Computed values

Task: estimate the DFT-r2SCAN result for RhSn2 in I4/mcm.
Answer: minimum optical phonon frequency ω_min at the Γ point (imaginary modes negative) 88.76 cm⁻¹

Task: estimate the MACE-MPA-0+D3(BJ) (machine-learned potential) result for Ba2YAgO4 in P4/mmm.
Answer: minimum optical phonon frequency ω_min at the Γ point (imaginary modes negative) -48.17 cm⁻¹

Task: estimate the MACE-MPA-0 (machine-learned potential) result for SrB2C2 in P4/mbm.
Answer: minimum optical phonon frequency ω_min at the Γ point (imaginary modes negative) 118.9 cm⁻¹

Q: What does PET-OMAD-S (machine-learned potential) give for scandium niobate (ScNbO4) in Pnc2?
A: The minimum optical phonon frequency ω_min at the Γ point (imaginary modes negative) is 143.9 cm⁻¹, the average lattice thermal conductivity at 300 K is 6.723 W/(m K) and the orientation-averaged phonon thermal conductivity at 300 K for isotopically pure material is 6.726 W/(m K).

Task: estimate the DFT-PBEsol result for Sc3Sb2Se in Immm (-3.6% uniaxial strain along [100]).
Answer: minimum optical phonon frequency ω_min at the Γ point (imaginary modes negative) 56.72 cm⁻¹

Task: estimate the rev-vdW-DF2 result for SnPbGe2 in P3m1.
Answer: minimum optical phonon frequency ω_min at the Γ point (imaginary modes negative) 20.66 cm⁻¹

Q: What does DFT-PBEsol give for RuMo3C2N2 in P-3m1?
A: The minimum optical phonon frequency ω_min at the Γ point (imaginary modes negative) is 122.7 cm⁻¹.

Q: What does DFT-PBEsol give for CsSrH2F in P4/mmm (+1% biaxial strain in the (001) plane)?
A: The minimum optical phonon frequency ω_min at the Γ point (imaginary modes negative) is 23.83 cm⁻¹, the relative permittivity ε_r (electronic contribution, averaged over directions) is 3.014, the isotropically averaged refractive index n(λ → ∞) is 1.736 and the optical birefringence (extraordinary minus ordinary) is -0.020.